amorphous In-Ga-Zn-O (In:Ga:Zn = 2:3:1), Ga atom (bonded to 4 O; 3.60 Å from the defect) at interstitial H (charge +1; as a hydroxyl; nearest metals Ga at 2.4 Å, Ga at 2.6 Å, In at 2.7 Å, Ga at 2.8 Å and Ga at 3.0 Å); r²SCAN (remark: not checked against measurements; a learned potential made the glass; without the cell's charged background, about 0.2 eV higher per unit of positive charge; with the core hole its sign may differ); initial-state gallium 1s core-electron binding energy minus its mean value in the film without defects: 0.06 eV; initial-state Ga 1s core-level shift (CLS) from the same atom's binding energy in the pristine structure: -0.04 eV
Ga-Zn-O in the amorphous phase (Ga:Zn at. ratio 5:1), Ga atom (bonded to 5 O; to 4 O without the defect; 2.43 Å from the defect) at interstitial H (charge -1; as a hydroxyl; nearest metals Ga at 2.4 Å, Ga at 2.5 Å, Ga at 2.9 Å, Ga at 3.0 Å and Ga at 3.2 Å); r²SCAN (remark: not checked against measurements; a learned potential made the glass; metals trap two of the electrons; includes a lasting rearrangement of the glass; without the cell's charged background, about 0.2 eV higher per unit of positive charge; with the core hole its sign may differ); initial-state gallium 1s core-electron binding energy minus its mean value in the film without defects: 0.08 eV; initial-state Ga 1s core-level shift (CLS) from the same atom's binding energy in the pristine structure: -0.30 eV